Computed values

DFT (r2SCAN) run on In2GaAsSb2 (space group Imm2), (010) surface, 20.2 Å film (remark: doubtful: it includes the strain energy of another functional's geometry) finished: surface energy = 0.48 J/m²
DFT (PBEsol) run on IrCo2CuAl4 (space group R-3m), Ag substitutional on Cu, 1 of 4 replaced finished: lattice constant a = 4.128 Å, lattice constant c = 20.24 Å, mean distance from the doped site to its 8 nearest neighbours = 2.590 Å, change in volume per atom = 1.413 %
SevenNet-l3i5 (machine-learned potential) run on ScAl3O6 (space group P-3m1), (10-10) surface, 8.2 Å film finished: surface energy = 1.08 J/m²
PW91 run on (100)-oriented IrPtGeSi surface (space group Pmn2_1), 7.2 Å thin film (remark: doubtful: it includes the strain energy of another functional's geometry) finished: surface energy = 1.75 J/m²
PBE+D3(BJ) run on Hf3SSe4Te (space group P3m1), Br substitutional on Te, 1 of 4 replaced finished: substitution energy = -0.95 eV
DFT (PBEsol) run on AlB2-type hafnium diboride, neutral Hf vacancy, in the boron-rich limit, using a cell of 24 atoms (remark: doubtful: it includes the strain energy of another functional's geometry) finished: defect formation energy = 2.56 eV
DFT (r2SCAN) run on AlB2-type YB2 (space group P6/mmm), (11-20) surface, 8.2 Å film finished: surface energy = 2.10 J/m²
DFT (PBEsol) run on (100)-oriented MgHg2Zn3O6 surface (space group C2), 5.1 Å thin film finished: ionization potential = 6.00 eV